Computed values

crystal, symmetry, system, theory, remark, result
wurtzite AlN, P63mc, averaged over directions, r2SCAN + Boltzmann transport (3- and 4-phonon scattering), only informally compared with measurements, lattice thermal conductivity at 300 K (isotopically pure) 345 W/(m K)
rutile SnO2, P42/mnm, "Si on Sn's site, neutral, averaged over directions", HSE06 (partly with r2SCAN force constants) + T-matrix and Boltzmann transport, the same calculation in r2SCAN missed its lab check, lattice thermal conductivity at 300 K (1e17 defects/cm³) 47.7 W/(m K); lattice thermal conductivity at 300 K (1e18 defects/cm³) 47.6 W/(m K); lattice thermal conductivity at 300 K (1e19 defects/cm³) 46.5 W/(m K); lattice thermal conductivity at 300 K (1e20 defects/cm³) 39.0 W/(m K); lattice thermal conductivity at 300 K (1e21 defects/cm³) 20.7 W/(m K)
3C-SiC, F-43m, "Sn on C's site, neutral", r2SCAN + T-matrix and Boltzmann transport, "this method missed its lab check; may not be converged in the phonon mesh; rough, as it's largely extrapolated to long waves", lattice thermal conductivity at 300 K (1e21 defects/cm³) 58.0 W/(m K)
alpha-Al2O3, R-3c, "Cl on O's site, charge +1, no free-carrier scattering, 1e20 defects/cm³", HSE06 (partly with r2SCAN force constants) + T-matrix and Boltzmann transport, the same calculation in r2SCAN missed its lab check on dopants that give free carriers; the defect's scattering is probably a little low, lattice thermal conductivity at 300 K (perpendicular to c) 31.8 W/(m K); lattice thermal conductivity at 300 K (along c) 33.2 W/(m K)
wurtzite GaN, P63mc, "Cd on Ga's site, charge -1, no free-carrier scattering, 1e20 defects/cm³, averaged over directions", PBEsol (partly with r2SCAN force constants) + T-matrix and Boltzmann transport, the same calculation in r2SCAN missed its lab check on dopants that give free carriers; the defect's scattering is probably a little low, lattice thermal conductivity at 300 K (free paths limited by boundaries to 20 nm) 16.4 W/(m K); lattice thermal conductivity at 300 K (free paths limited by boundaries to 100 nm) 36.2 W/(m K); lattice thermal conductivity at 300 K (free paths limited by boundaries to 1000 nm) 67.1 W/(m K)
elemental silicon, -, "substitutional gallium impurity, 1E20 defects/cc, defect charge -1, free-carrier scattering off", PBEsol (partly with r2SCAN force constants) + T-matrix and Boltzmann transport, the same calculation in r2SCAN missed its lab check on dopants that give free carriers, lattice thermal conductivity at 300 K (free paths limited by boundaries to 20 nm) 12.3 W/(m K); lattice thermal conductivity at 300 K (free paths limited by boundaries to 100 nm) 23.8 W/(m K); lattice thermal conductivity at 300 K (free paths limited by boundaries to 1000 nm) 40.5 W/(m K)
zinc monoselenide, -, "zinc-site beryllium, 1 × 10²⁰ neutral defects per cubic centimeter", r2SCAN + T-matrix and Boltzmann transport, this method missed its lab check; a lower structure may have been missed; this charge state may not be the stable one, lattice thermal conductivity at 300 K (free paths limited by boundaries to 20 nm) 3.74 W/(m K); lattice thermal conductivity at 300 K (free paths limited by boundaries to 100 nm) 7.21 W/(m K); lattice thermal conductivity at 300 K (free paths limited by boundaries to 1000 nm) 12.0 W/(m K)
magnesium monoxide, -, "interstitial nitrogen, 1E20 defects/cc, defect charge -1, free-carrier scattering off", PBEsol (partly with r2SCAN force constants) + T-matrix and Boltzmann transport, "the same calculation in r2SCAN missed its lab check on dopants that give free carriers; the defect's scattering is probably a little low; rough, as an atom is too loosely held to be harmonic", "lattice thermal conductivity at 300 K (with only the defect's force-constant change, as if it had no mass) 32.7 W/(m K)"
cubic carbon, "Fd-3m, no. 227", "substitutional potassium impurity, charge state +1, 2 unpaired electrons, free-carrier scattering neglected", HSE06 (partly with r2SCAN force constants) + T-matrix and Boltzmann transport, "the same calculation in r2SCAN missed its lab check on dopants that give free carriers; leaves out scattering by the defect's spin or reorientation; rough, as it's largely extrapolated to long waves; from a small supercell, whose images affect the defect strongly; rough, as it relaxed to another structure than r2SCAN's; that move may be an artifact of one k-point", lattice thermal conductivity at 300 K (1e21 defects/cm³) 170 W/(m K)
beta-Ga2O3, C2/m, "N on O's site, threefold (two tetrahedral Ga neighbors) O site, charge -1, no free-carrier scattering, 1e20 defects/cm³, averaged over directions", HSE06 (partly with r2SCAN force constants) + T-matrix and Boltzmann transport, the same calculation in r2SCAN missed its lab check on dopants that give free carriers; the defect's scattering is probably a little low, lattice thermal conductivity at 300 K (with only the defect's force-constant change) 15.7 W/(m K)
indium monophosphide, -, "indium-site antimony, charge-neutral", r2SCAN + T-matrix and Boltzmann transport, this method missed its lab check, lattice thermal conductivity at 300 K (1e17 defects/cm³) 62.1 W/(m K); lattice thermal conductivity at 300 K (1e18 defects/cm³) 52.1 W/(m K); lattice thermal conductivity at 300 K (1e19 defects/cm³) 34.2 W/(m K); lattice thermal conductivity at 300 K (1e20 defects/cm³) 17.1 W/(m K); lattice thermal conductivity at 300 K (1e21 defects/cm³) 5.89 W/(m K)
cubic boron nitride, "F-43m, no. 216", "boron-site indium, charge-neutral", r2SCAN + T-matrix and Boltzmann transport, this method missed its lab check, lattice thermal conductivity at 300 K (1e17 defects/cm³) 808 W/(m K); lattice thermal conductivity at 300 K (1e18 defects/cm³) 774 W/(m K); lattice thermal conductivity at 300 K (1e19 defects/cm³) 633 W/(m K); lattice thermal conductivity at 300 K (1e20 defects/cm³) 297 W/(m K); lattice thermal conductivity at 300 K (1e21 defects/cm³) 75.7 W/(m K)